| Crystal | Space group | System | Method | Result |
|---|---|---|---|---|
| C3H5NS2 | P-1, triclinic | - | rVV10 | mean electron mass 3.12 electron masses |
| TiTaFeCo | F-43m | -3% biaxial strain in the (001) plane, other dimensions held | MACE-MPA-0 (machine-learned potential) | energy relative to the unstrained cell 32.21 meV/atom; mean in-plane stress, positive in tension -13.17 GPa |
| C7H13Cl2N | P212121, orthorhombic | under 0.5 GPa pressure | r2SCAN+D3(BJ) | lowest optical phonon at the zone centre (negative if imaginary) 31.38 cm⁻¹ |
| Ta2Se | P4/nmm, tetragonal | (001) biaxial strain, ε∥ = -3%, ε⊥ = 0 | rVV10 | density of states within about 0.2 eV of the Fermi level 0.751 states/eV per atom; energy relative to the unstrained cell 38.15 meV/atom; mean in-plane stress, positive in tension -11.00 GPa |
| Na5NpO6 | C2/m | +2.25% biaxial strain in the (100) plane | r2SCAN meta-GGA | longest distance from O to its first shell of neighbours 2.050 Å; strain normal to the (100) plane -1.101 % |
| ordered Ge0.25Si0.75 | P-4m2, tetragonal | - | r2SCAN meta-GGA | shear modulus (Hill average) 66.33 GPa; Young's modulus (Hill average) 160.1 GPa; elastic constant C11 188.2 GPa; elastic constant C12 28.23 GPa; elastic constant C13 57.28 GPa |
| Ag2FeCuAs2O8 | P-4, tetragonal | - | OFR2 | density of states within about 0.4 eV of the Fermi level 0.193 states/eV per atom; spin polarisation near the Fermi level -78.01 %; largest spin moment on one atom 3.628 μB |
| AgAl7 | Fm-3m, cubic | - | MACE-MPA-0 (machine-learned potential) | shear modulus (Hill average) 22.38 GPa; Young's modulus (Hill average) 61.59 GPa; elastic constant C11 121.2 GPa; elastic constant C12 63.57 GPa; elastic constant C44 18.87 GPa; Poisson's ratio (Hill average) 0.376 |